DFT results

crystal; system; functional; remark; result
H interstitial near the Al2O3/GaN(0001) interface; 2.0 Å into the amorphous Al2O3 from interface 2, the N face, (000-1), of GaN against Al2O3, bonded to 1 O at charge +1, bonded to 2 Al at charge -1; HSE; "one site in one model; a metastable level; its depth differs with its charge; this method missed its lab check"; "(0/-1) charge transition level above the VBM of GaN 1.03 eV; depth of the (0/-1) level below the GaN conduction band minimum 2.18 eV; thermodynamic transition level ε(0/-1) relative to the valence band maximum of amorphous Al2O3 2.26 eV; energy from the 0/-1 transition level up to the amorphous Al2O3 CBM 3.18 eV"
threefold-coordinated N with a dangling bond (bonded to three Ga) near SiO2/GaN interfaces on polar GaN faces; 1.1 Å into the GaN from interface 2, the N face, (000-1), of GaN against SiO2; r²SCAN; "one site in one model; the same calculation in HSE06 failed its lab check on Si and SiC"; (0/-1) charge transition level above the VBM of GaN 1.09 eV
interstitial H atom near the interface of Al0.25Ga0.75N strained in-plane to GaN(0001); 5.2 Å into the Al0.25Ga0.75N from interface 2, the N face, (000-1), of GaN against Al0.25Ga0.75N, bonded to 1 Ga + 1 N at charge +1, bonded to 3 Ga at charge -1; TASK; "one site in one model; a metastable level in HSE06; the same calculation in HSE06 missed its lab check"; (0/-1) charge transition level above the VBM of GaN 1.35 eV
interstitial H near the interface of Si3N4 on the polar faces of GaN; 5.4 Å into the GaN from interface 2, the N face, (000-1), of GaN against Si3N4, bonded to 1 Ga + 1 N at charge +1, bonded to 3 Ga at charge -1; HSE; "one site in one model; a metastable level; the H stays a proton, with its electrons on the stack's own atoms; this method missed its lab check"; "(0/-1) charge transition level above the VBM of GaN 1.96 eV; depth of the (0/-1) level below the GaN conduction band minimum 1.25 eV; thermodynamic transition level ε(0/-1) relative to the valence band maximum of amorphous Si3N4 1.71 eV; energy from the 0/-1 transition level up to the amorphous Si3N4 CBM 2.74 eV"
interstitial H near the interface of Al2SiO5 on GaN(0001); 5.1 Å into the GaN from interface 2, the N face, (000-1), of GaN against Al2SiO5, bonded to 1 Ga + 1 N at charge +1, bonded to 3 Ga at charge -1; r²SCAN; "one site in one model; the same calculation in HSE06 missed its lab check"; (+1/-1) charge transition level above the VBM of GaN 2.17 eV